{"compound": "Nb2GaC", "space_group": "R-3m", "method": "r2SCAN", "volume [Å³/atom]": 14.6}
{"compound": "Zr3TiSe8 (zirconium titanium selenide)", "space_group": "R-3m", "method": "r²SCAN+D3(BJ)", "volume [Å³/atom]": 25.3}